With r2SCAN+U, we obtain for CaCo3O(PO4)3 in P21/m an electron effective mass of 21.00 m_e.
With r2SCAN, we obtain for MgMnPt6 in P4/mmm a bulk modulus K of 216 GPa.
Calculations on Rh2AgGa2 in P4/mbm with r2SCAN yield an atomic volume of 14.8 Å^3/atom.
Calculations on Ra2Ca2P2O in I4/mmm with HSE06 yield a calculated E_g (direct) of 1.18 eV, a calculated electronic band gap E_g with SOC included of 1.07 eV and a calculated minimum direct band gap with spin-orbit coupling of 1.07 eV.
With r2SCAN, we obtain for Cu2HgGeSe2S2 in C2 an atomic volume of 21.5 Å^3/atom.
With r2SCAN, we obtain for KLu(CO3)2 in C2/c a conduction-band effective mass 5° off the bc-plane normal of 1.0 m_e, an electron effective mass along the b axis of 1.1 m_e and an effective mass m_n* for electrons 5° away from the c axis of 2.8 m_e.
With r2SCAN+rVV10, we obtain for RbTl2CuCl5 in I4/mcm an unsigned on-site spin magnetic moment (Cu, w/ SOC) of 0.45 μ_B and a spin contribution to the total magnetic moment with SOC of 0.99 μB per formula unit.
With r2SCAN+U, we obtain for SrAg2FeF8 in P2/m a G of 17.6 GPa, an elastic modulus (E) of 46.4 GPa, a Poisson's ratio of 0.32, a mass per unit volume of 4.95 g cm⁻³, a K of 30.2 GPa and an A^U of 3.8.
Calculations on ZrBi2 in I4/mcm with r2SCAN+rVV10 yield a G of 41.1 GPa, an elastic modulus (E) of 106 GPa, a Poisson's ratio of 0.29, a mass per unit volume of 10.7 g cm⁻³, a K of 82.2 GPa and an A^U of 0.21.
With r2SCAN, we obtain for ScTi2Mo in P4/mmm a Sc 3d projected DOS at the Fermi level (states/eV per Sc atom) of 0.69, a Ti 3d projected DOS at the Fermi level (states/eV per Ti atom) of 0.78 and a Mo 4d projected DOS at the Fermi level (states/eV per Mo atom) of 0.76.
Calculations on Ag8Zn2Al in C2/m with r2SCAN (remark: metallic, and in good metals electrons carry most of the heat) yield a K/G of 3.65, a longitudinal wave velocity of 3.93 km s⁻¹, a S-wave velocity V_S of 1.76 km s⁻¹, a v_m of 1.99 km s⁻¹, a Θ_D of 233 K and a minimum phonon thermal conductivity of 0.64 W m-1 K-1.
With r2SCAN+U, we obtain for ZnV3O7 in Pnma a μ_0M_s of 0.26 T.
With r2SCAN+rVV10, we obtain for Ba6Sb2AsN in P21/c an electron occupation of the 5p subshell per barium atom of 6.0, an occupied Ba 5p band center relative to the valence band maximum of -13.38 eV, an electron occupation of the 5s subshell per antimony atom of 1.8, an occupied Sb 5s band center relative to the valence band maximum of -8.01 eV, an electron occupation of the 5p subshell per antimony atom of 4.8 and an occupied Sb 5p band center relative to the valence band maximum of -1.20 eV.
With r2SCAN, we obtain for Mg2Al3Sn in R-3m a L* of 91, an a* coordinate in CIELAB color space of -1, a CIELAB b* of -2 and a C* of 2.
Calculations on C17H16Cl2N2 in P-1 with r2SCAN+rVV10 yield an n-type DOS effective mass of 7.9 m_e, a 300 K effective density of conduction-band states N_C of 5.6e+20 per cm³, an energy difference between the first and second conduction bands of 0.00 eV, a hole mass of 2.4 m_e, an effective hole mass for density of states calculations of 3.9 m_e and an effective density of states in the valence band at 300 K of 2e+20 per cm³.
Calculations on K2YNb5O15 in Cmmm with r2SCAN yield a stiffness matrix element C11 of 336 GPa, a stiffness matrix element C12 of 106 GPa, a stiffness matrix element C13 of 70.9 GPa, a stiffness matrix element C22 of 318 GPa, a stiffness matrix element C23 of 91.1 GPa and a stiffness matrix element C33 of 404 GPa.
Calculations on C10H2F4O2S in P-1 with r2SCAN+rVV10 yield an effective mass of holes at 11° to the c-axis of 4.0 m_e, an effective hole mass at 23 degrees from the direction perpendicular to the a–c plane of 7.1 m_e and an effective hole mass along a direction tilted 4° from the normal to the b–c plane of 33 m_e.
Calculations on RbTlCu2Cl4 in I222 with r2SCAN+rVV10 shifted to the HSE06 gap yield a photon energy at which the direct absorption coefficient reaches 1 μm⁻¹ of 4.26 eV, a calculated absorption onset energy minus bandgap of 0.25 eV, a photon energy at which the direct absorption coefficient reaches 10 μm⁻¹ of 4.32 eV, a direct absorption coefficient at 589 nm of 0.00 per μm and an ideal solar conversion efficiency of a 0.5 micron thick PV cell without phonon-assisted absorption of 0.0 %.
Calculations on Y2Ta4Al3C3 in C2/c with r2SCAN yield an Y 4d projected DOS at the Fermi level (states/eV per Y atom) of 0.57, a Ta 5d projected DOS at the Fermi level (states/eV per Ta atom) of 0.69, an Al 3p projected DOS at the Fermi level (states/eV per Al atom) of 0.16 and a C 2p projected DOS at the Fermi level (states/eV per C atom) of 0.088.
Calculations on La2Au3InGa4 in P-4m2 with r2SCAN yield a Ga 4p projected DOS at the Fermi level (states/eV per Ga atom) of 0.30.
With r2SCAN+rVV10, we obtain for CsPt2S3 in R-3m a K/G of 2.15, a longitudinal wave velocity of 3.06 km s⁻¹, a S-wave velocity V_S of 1.64 km s⁻¹, a v_m of 1.83 km s⁻¹, a Θ_D of 186 K and a minimum phonon thermal conductivity of 0.41 W m-1 K-1.
With r2SCAN, we obtain for Sc3Ru3Ga2B in P-62m a stiffness matrix element C11 of 255 GPa, a stiffness matrix element C12 of 116 GPa, a stiffness matrix element C13 of 89.2 GPa, a stiffness matrix element C33 of 266 GPa and a stiffness matrix element C44 of 83.2 GPa.
Calculations on Mn3FeIr12 in P4/mmm with r2SCAN yield a G of 163 GPa, an elastic modulus (E) of 413 GPa, a Poisson's ratio of 0.26, a mass per unit volume of 18.9 g cm⁻³, a K of 291 GPa and an A^U of 0.52.
Calculations on KLi2TlF6 in R3 with r2SCAN shifted to the HSE06 gap yield an ordinary refractive index at 589 nm of 1.56 and a refractive index along the c axis at 589 nm of 1.53.
Calculations on YScPd in Pnma with r2SCAN yield a maximum ρλ over the transport axes of 31.2 ×10⁻¹⁶ Ω m².
Calculations on Be2GeSiN4 in I-4 with r2SCAN yield an electron occupation of the 4s subshell per germanium atom of 0.9, an occupied Ge 4s band center relative to the valence band maximum of -9.05 eV, an electron occupation of the 4p subshell per germanium atom of 1.2, an occupied Ge 4p band center relative to the valence band maximum of -3.92 eV, an electron occupation of the 3p subshell per silicon atom of 1.1 and an occupied Si 3p band center relative to the valence band maximum of -4.14 eV.
Calculations on YGaSe2 in R-3m with HSE06 yield a calculated E_g (direct) of 1.86 eV and a calculated electronic band gap E_g with SOC included of 0.86 eV.
With r2SCAN, we obtain for VNi15Sn4 in P4/mmm a density of states at the Fermi level of 0.24 per eV per atom.
Calculations on C8H20AlNO in P-1 with r2SCAN+rVV10 yield a stiffness matrix element C45 of 0.7 GPa, a stiffness matrix element C46 of -1.6 GPa and a stiffness matrix element C56 of 1.3 GPa.
With r2SCAN, we obtain for Nb2CoAl3 in P63/mmc a σ_abs/V for a small spherical nanoparticle in water at λ = 400–700 nm of 12 μm²/μm³ and a σ_abs/V for a small spherical nanoparticle in water at λ = 700–1350 nm of 4.8 μm²/μm³.
With r2SCAN, we obtain for TiIr3B4 in P63/m a reflection dip wavelength λ_dip of 460 nm and a reflectance at the dip minimum of 47 %.
With r2SCAN shifted to the HSE06 gap, we obtain for Li2PtH4 in I4/mmm a refractive index n (λ → ∞) of 2.13, an ion-clamped dielectric constant of 4.55, a refractive index at 589 nm of 2.24, a Δn (long-wavelength limit) of 0.014, a Δn(589 nm) of 0.076 and a V_d of 14.